formula  system  theory  remark  core-level O 1s binding energy (from the vacuum level of the adsorbate-free surface, calibrated to one measured line) [eV]  core-level O 1s binding-energy shift (relative to the substrate's own line) [eV]  final-state (screening) part of the O 1s shift (relative to the substrate's own line) [eV]
hydroxyl-covered monoclinic HfO2(001) with a bridging OH density of 7.6 × 10¹⁴ cm⁻²  surface O atom (bonded to O and 3 Hf; 3.4 Å below the adsorbate-free surface's top heavy atom) beside reacted F2 (split into 2 × F (on Hf)), adsorbed at a surface density of 0.95 × 10¹⁴ per cm²  r²SCAN ΔSCF on r²SCAN+rVV10 geometries  its lab check passed, but had no case like this; other products may be lower; less sure, as electrons probably drifted into a level that the hole pulls down  537.96  2.66  0.15